Calculated properties

crystal & symmetry & system & method & result & lab value \\
\hline
TmGeO & P63mc & - & r2SCAN & average volume per atom 16.9 A^3/atom & - \\
Cu2BeGeS4 & I-4 & - & r2SCAN & ρ 4.08 g/cm^3; energy above the convex hull of competing phases -1 meV per atom; E_coh 4.03 eV per atom & - \\
Co2O3 & R-3c & - & r²SCAN+U & net magnetization 0.00 Bohr magnetons per atom & - \\
KGaV2O7 & P21/c & temperature: 300 & Boltzmann equation in r²SCAN+U & average κ_lat (r2SCAN+U, 300 K) 1.15 W m-1 K-1; r2SCAN+U BTE phonon thermal conductivity κph in the direction of poorest heat conduction at 300 K 0.95 W m-1 K-1; lattice thermal conductivity anisotropy κ_max/κ_min at 300 K (r2SCAN+U, BTE) 1.56; mean phonon Γ/ω at 300 K (r2SCAN+U BTE) 6.96 %; off-diagonal share of the phonon thermal conductivity at 300 K in an r2SCAN+U BTE calculation 62.54 % & - \\
intermetallic TiNb3V7Mo & Cm & - & r2SCAN & formation energy -0.05 eV per atom & - \\
NaGe3N4 & Aea2 & - & r²SCAN+rVV10 with the gap of HSE06, with independent particles & Im(ñ) of the film at 193 nm 0.92; film refractive index at 193 nm 2.49 & - \\
ScS & P63/mmc & - & r2SCAN & electron–phonon coupling constant times mean square phonon energy (r2SCAN, including any spin–orbit correction) 201 meV²; logarithmic moment ω_log of the Eliashberg spectral function at the r2SCAN level, after any spin-orbit correction 23.0 meV & - \\
LuNbO3 & P21 & - & r²SCAN with independent particles and HSE06's gap, at 589 nm & optical birefringence at λ = 589 nm (provided ħω is below the direct bandgap) 1.185; refractive index n at 589 nm (below the direct band gap) 2.92 & - \\
K2SeS4 & Pnma & - & r2SCAN & formation energy -0.67 eV per atom & - \\
bixbyite Al2O3 & Ia-3 & - & DD-RSH-CAM & computed band gap 9.33 eV & Al2O3 (α (sapphire), R-3c): band gap 8.8 eV \\
PtS2 & R-3m & - & r²SCAN+D4 with the gap of HSE06, with independent particles & Im(ñ) of the film at 248 nm 2.04; film refractive index at 248 nm 1.92 & - \\
GaBO3 & P21 & - & r2SCAN & shear modulus 72 GPa; Young's modulus (Y) 171 GPa & - \\